| crystal | space group | case | functional | remark | A$_{iso}$(¹⁷⁷Hf) [MHz] | ¹⁷⁷Hf dipolar HFC A$_{dip}$ (A∥ = A$_{iso}$ + 2A_dip) [MHz] |
|---|---|---|---|---|---|---|
| monoclinic HfO$_2$ | P2$_1$/c, No. 14 | C–Si defect pair (C$_{\mathrm{O}}$–Si$_{\mathrm{Hf}}$), charge -1, spin 1/2, on the O site with 4 Hf at a mean 2.20 Å, about C1 symmetry, nucleus: Hf with 6 O at 2.02 to 2.31 Å and 1 C at 2.33 Å, 2.33 Å from the atom with the most spin | r2SCAN on HSE06 geometries | this charge is never the stable one; the isotropic part lacks core polarization | 4.02 | 2.62 |